triclinic Mg<sub>3</sub>YCu<sub>8</sub> [P1, No. 1], neutral Mg vacancy (next to 12 Cu, 1 Mg and 3 Y), 36-atom simulation cell, with respect to the elemental phases
functional: SevenNet-l3i5 (machine-learned potential)
E<sub>form</sub>: 1.13 eV

tetragonal LaBiO<sub>2</sub>Te [I4mm, No. 107]
functional: HSE06
unit-cell parameter a: 4.051 Å
c: 12.86 Å

tetragonal MgNi<sub>2</sub>Si<sub>2</sub>(100) surface [I4/mmm, No. 139], 11.4 Å thick film
functional: r2SCAN+rVV10
E<sub>vac</sub> − E<sub>F</sub>: 4.69 eV

monoclinic Cd<sub>3</sub>HgSe<sub>4</sub> [Pm, No. 6], neutral Cd-on-Hg antisite defect, -1.2% biaxial strain in the (100) plane (hexagonal {0001}), 32-atom supercell, referenced to the pure elements
functional: PBEsol
E<sub>form</sub>: -0.76 eV

rhombohedral rubidium hexafluorobismuthate(11-20) surface [R-3, No. 148], 7.8 Å thick film
functional: r2SCAN
VBM depth below vacuum: 10.26 eV

B-tantalum pentoxide, substitutional Au impurity at the Ta site, substituted fraction x = 1/12
functional: rev-vdW-DF2
remark: doubtful: it includes the strain energy of another functional's geometry
substitution energy E<sub>sub</sub>: 12.21 eV

cubic Ta<sub>4</sub>Co<sub>3</sub>Ru<sub>5</sub>Al<sub>4</sub> [P-43m, No. 215]
functional: PBEsol
DOS within ~0.4 eV of E<sub>F</sub>: 0.456 states/eV per atom
spin polarisation of the electronic states near the Fermi level: 30.81 %
highest spin magnetic moment among all atomic sites: 0.818 μB
mixing energy relative to TaCo<sub>2</sub>Al and TaRu<sub>2</sub>Al in the Fm-3m structure: 55.89 meV per atom

tetragonal Zr<sub>4</sub>TiIn<sub>5</sub>(110) surface [P4/mmm, No. 123], 6.5 Å thick film
functional: r2SCAN
surface energy per unit area: 1.35 J m⁻²

orthorhombic TlGaO<sub>2</sub> [Ima2, No. 46]
functional: PBEsol+D3(BJ)
theoretical widest gap in the density of states around E<sub>F</sub>: 2.313 eV
theoretical highest occupied to lowest unoccupied eigenvalue gap: 2.313 eV

tetragonal Co<sub>4</sub>Ga<sub>3</sub>Al(110) surface [P4/mmm, No. 123], 6.0 Å thick film
functional: HISS
E<sub>vac</sub> − E<sub>F</sub>: 4.66 eV

rhombohedral In<sub>8</sub>SeS<sub>7</sub> [R3m, No. 160]
functional: r2SCAN+D3(BJ)
harmonic mean of the directional hole effective masses: 0.329 m₀
mixing energy relative to InS and InSe in the R-3m structure: 1.680 meV per atom

orthorhombic CuPS(010) surface [Pnma, No. 62], 5.3 Å thick film
functional: r2SCAN
theoretical E<sub>g</sub>^dir: 1.409 eV

monoclinic Ag<sub>2</sub>Cr<sub>2</sub>SiS<sub>6</sub>(010) surface [C2/m, No. 12], 15.4 Å thick film
functional: HSE06
remark: not the ground state
highest spin magnetic moment among all atomic sites: 3.117 μB

rhombohedral Y<sub>3</sub>Sc<sub>2</sub>(11-20) surface [R-3m, No. 166], 5.1 Å thick film
functional: LDA
DOS within ~0.2 eV of E<sub>F</sub>: 2.672 states/eV per atom

Co8PdPtNi4 [Pm]
functional: EAM (force field)
mean atomic volume: 11.7 A^3/atom

MoAl3Cu2 [Imm2]
functional: PBEsol
DOS within ~0.4 eV of E<sub>F</sub>: 0.380 states/eV per atom